formula, space group, system, theory, result, experimental value
Al₂Li₂SSe₃, "C2, no. 5", -, r²SCAN50, calculated lowest direct bandgap 6.394 eV, -
BiAgS, "Pnma, no. 62", -, HSE, calculated lowest direct bandgap 0.598 eV, -
NiAs-type MgSe, -, (0001) plane strained biaxially by +2%, r²SCAN, a-axis length 3.918 Å; unit cell dimension c 6.359 Å; density 4.058 g/cm3; ⟨d_NN⟩ 2.765 Å; shortest Mg–neighbor distance in the first coordination shell 2.765 Å; maximum first-shell Mg–neighbour separation r_max 2.765 Å, unstrained MgSe (phase not stated): density 4.21 g/cm³
Al₈La₃Ca, "P3m1, no. 156", -, PET-MAD-S 1.6 (machine-learned potential), atomic volume 22.4 A^3/atom, -